DFT results

AlCuF4 (space group Cmmm), at p = 2 GPa
functional: HSE06
calculated minimum direct band gap: 2.958 eV